* m-HfO2, point defect Cu(i), charge +2, spin 1/2, about Ci symmetry, nucleus: Hf with 7 O at 2.03 to 2.25 Å, 3.78 Å from the atom with the most spin, mean of 2 alike: HSE06 hybrid DFT (remark: hardly checked against measurements for such a metal; the isotropic part lacks core polarization) isotropic hyperfine coupling constant of ¹⁷⁷Hf 1.64 MHz, ¹⁷⁷Hf anisotropic hyperfine parameter b (A∥ = a + 2b) 0.60 MHz